Simulation summary

When CH₃CHCH₂(ads) → CH₃CCH₂(ads) + H(ads) on the Mo(110) surface is calculated with r2SCAN+rVV10//rev-vdW-DF2 (remark: not checked against measurements), the reaction energy at infinite separation of the adsorbed species is -0.58 eV.
We ran rev-vdW-DF2 on the reaction Al(CH3CH(CH2)CH3)2(iPr-amd)* → Al(CH3CH(CH2)CH3)2* + iPr-amd* on Al-terminated θ-CuAl2(001) (iPr-amd: N,N'-diisopropylacetamidinate) (remark: this method puts whole depositions too far uphill) and found that its reaction energy at infinite separation of the adsorbed species is -0.32 eV.
When the reaction SiMe3(NMe2) → SiMe3* + NMe2* (SiMe3(NMe2) = (dimethylamino)trimethylsilane) on bare Ru(10-10) (0.92 nm² cell) is calculated with optB88-vdW//r2SCAN+rVV10 (remark: not checked against measurements; its electronic state is in doubt; r2SCAN+rVV10's magnetism here may be an artefact), the ΔE, separated reactants → adsorbed products is -1.68 eV.
When the dissociation of adsorbed CHNH₂ into adsorbed CNH₂ and H on the Ni/Si-terminated NiSi(111) surface is calculated with rev-vdW-DF2 (remark: not checked against measurements), the reaction energy at infinite separation of the adsorbed species is 0.32 eV.
When cleavage of adsorbed cyclo[CH(SiH₃)CHCHCHCH] into adsorbed cyclopentadienyl and adsorbed SiH₃ on the Si-terminated CoSi₂(111) surface is calculated with RPBE//rev-vdW-DF2 (remark: not checked against measurements), the reaction energy at infinite separation of the adsorbed species is -0.60 eV.
When the surface reaction CCC_ads → C2_ads + C_ads over Rh(111) is calculated with optB88-vdW//rev-vdW-DF2 (remark: not checked against measurements), the reaction energy at infinite separation of the adsorbed species is -0.19 eV.
We ran HSE06-D3(BJ)//r2SCAN+rVV10 with a CCSD(T) cluster correction on the reaction SiH2(g) → SiH2* (addition to dangling bonds; the Si atom bridges the two sites) at two bonded surface atoms (bare Si and bare Si) on otherwise H-covered Si(110) (1.25 nm² cell) (remark: not checked against measurements; a structure isn't fully relaxed) and found that its energy change on going from the separated reactants to the product is -3.22 eV.
When the surface reaction WOCl₄* + H* → WOCl₃* + HCl* on the Si-terminated (112) surface of tetragonal WSi₂ is calculated with RPBE//rev-vdW-DF2 (remark: this method puts whole depositions too far uphill; the surface itself rearranges), the reaction energy at infinite separation of the adsorbed species is 0.78 eV.
When the reaction O-H* + MoCp2H2 → O-MoH2(C5H5)* + CpH (MoCp2H2 = bis(cyclopentadienyl)dihydridomolybdenum) at a full inhibitor layer of acetylacetone (enol) (bound by Hacac + OH* → C5H7O2* + H2O; 3.6 per nm²), less one molecule per cell, on amorphous Al₂O₃ surface with an OH density of 7.2 nm⁻² (1.11 nm² of surface per supercell) is calculated with r2SCAN+rVV10 (remark: not checked against measurements; one patch of a glass that a learned potential made; the separated products may be too high; the slab has a lower form), the reaction energy between isolated reactants and isolated products is 1.47 eV.
When the reaction O-H* + HfCp2Cl2 → O-Hf(C5H5)2Cl* + HCl (HfCp2Cl2 = dichlorobis(cyclopentadienyl)hafnium) at a full inhibitor layer of acetic acid (bound by AcOH + OH* → C2H3O2* + H2O; 6.7 per nm²), less one molecule per cell, on amorphous HfO₂ surface with an OH density of 6.7 nm⁻² (1.19 nm² of surface per supercell) is calculated with rev-vdW-DF2//r2SCAN+rVV10 (remark: not checked against measurements; a surface atom is drawn up, over an unknown barrier; one patch of a glass that a learned potential made), the ΔE, separated reactants → adsorbed products is 0.22 eV and the reaction energy between isolated reactants and isolated products is 0.50 eV.
We ran rev-vdW-DF2//r2SCAN+rVV10 on the reaction O-H* + Mo(PhEt)2 → O-Mo(PhEt)(PhEt·H)* (Mo(PhEt)2 = bis(ethylbenzene)molybdenum) at a full inhibitor layer of acetic acid (bound by AcOH + OH* → C2H3O2* + H2O; 3.4 per nm²), less one molecule per cell, on amorphous SiO₂ surface with an OH density of 4.1 nm⁻² (1.45 nm² of surface per supercell) (remark: not checked against measurements; one patch of a glass that a learned potential made; the slab has a lower form) and found that its ΔE, separated reactants → adsorbed products is 0.75 eV.
We ran HSE06-D3(BJ)//r2SCAN+rVV10 on the reaction N-H* + HfCl4 → N-HfCl3* + HCl on (0001)-oriented β-Si₃N₄ surface exposing 6.0 Si-H sites/nm² and 6.0 NH sites/nm² (1.50 nm² of surface per supercell) (remark: not checked against measurements) and found that its reaction energy between isolated reactants and isolated products is -0.04 eV.
When the reaction Ti(N(CH3)2)3* → Ti(N(CH3)2)2* + N(CH3)2* on Al-terminated γ-TiAl(110) is calculated with rev-vdW-DF2 (remark: this method puts whole depositions too far uphill), the reaction energy at infinite separation of the adsorbed species is 0.00 eV.
We ran optB88-vdW//r2SCAN+rVV10 on the reaction N-H* + Mo(NtBu)2(NMe2)2 → N-Mo(NtBu)(NHtBu)(NMe2)2* (Mo(NtBu)2(NMe2)2 = bis(tert-butylimido)bis(dimethylamido)molybdenum) on AlN(0001), with NH2 on three in four of the top Al atoms and NH3 on the rest (1.00 nm² cell) (remark: not checked against measurements; the polar slab has an unscreened field) and found that its reaction energy before product desorption, relative to the separated reactants, with the surface annealed is 0.32 eV.
We ran rev-vdW-DF2 on the formation of Ni(acac)* and acac* from Ni(acac)2* on Ni(111) (acac: acetylacetonate) (remark: this method puts whole depositions too far uphill) and found that its reaction energy at infinite separation of the adsorbed species is 0.31 eV.
When the reaction Hf(OiPr)4 → Hf(OiPr)3* + OiPr* (Hf(OiPr)4 = tetraisopropoxohafnium) at a full inhibitor layer of acetylacetone (enol) (bound by Hacac → C5H7O2* + ½ H2; 2.7 per nm²), less one molecule per cell, on pristine W(110) (1.48 nm² of surface per supercell) is calculated with r2SCAN+rVV10 (remark: not checked against measurements), the ΔE, separated reactants → adsorbed products is -1.55 eV.